First-principles data

crystal  case  method  remark  final-state Bader charge of Hf, including the core-hole charge [e]
aminated monoclinic HfO2(001), with 3.8 bridging NH2 and 3.8 bridging OH per nm²  surface Hf atom (bonded to 5 O and N, and to N of the adsorbate; 1.1 Å below the adsorbate-free surface's top heavy atom) beside intact adsorbed Hf(NMe2)4, coverage 0.95 per nm²  r2SCAN on r2SCAN+rVV10 geometries  the surface is metastable, as it has a lower form; at best metastable, as a reacted form is lower; less sure, as electrons probably drifted into a level that the hole pulls down  2.70